Computed values

thermal ALD of NiAl on Al-terminated NiAl(100) from Ni(dmap)2, then Al(CH3)3, doses: 10 Pa for 2 s then 100 Pa for 10 s, with 5 s purges, dmap: 1-dimethylamino-2-propoxide
functional: a mean-field microkinetic model on RPBE//rev-vdW-DF2 (worse than guessing on published processes)
remark: this model missed its lab check; growth from the precursor alone may be false; the precursor already loosens a ligand as it lands; the model has no sink for the precursor's carbon, so any that stays limits growth; saturation is unsure, as dense layers rebuild the surface; no growth of NiAl, with solid C favoured; that may be false, as this functional puts deposition too far uphill; the co-reactant alone keeps depositing its own metal; the precursor alone deposits more if its residues can form a compound; not yet steady
net Al growth per cycle (300 °C): 0.27 atoms/nm²
net Ni growth per cycle (300 °C): 0.033 atoms/nm²